non-crystalline InGaZnO₄, O atom (bonded to 1 In, 1 Ga and 2 Zn; 2.75 Å from the defect) at interstitial H (charge +1; as a hydroxyl; nearest metals Ga at 2.4 Å, Zn at 2.4 Å, Zn at 2.5 Å, Zn at 2.8 Å and Ga at 2.9 Å)
functional: r2SCAN meta-GGA
remark: not checked against measurements; a learned potential made the glass; without the cell's charged background, about 0.2 eV higher per unit of positive charge; with the core hole its sign may differ
initial-state oxygen 1s core-electron binding energy minus its mean value in the film without defects: -0.11 eV
O 1s binding energy shift without final-state effects, relative to the same atom in the absence of the defect: -0.12 eV